Computed values

BaMnON in P4/nmm (compare: mixture) was studied in PBE against the same mixture, where its energy above the competing phase assemblage with the Perdew-Burke-Ernzerhof functional equals 12 meV per atom.

ordered HgSe₀.₂₅S₀.₇₅ in Pm, monoclinic (compare: mixture) was studied in PBE against the same mixture, where its energy above the competing phase assemblage with the Perdew-Burke-Ernzerhof functional equals 24 meV per atom.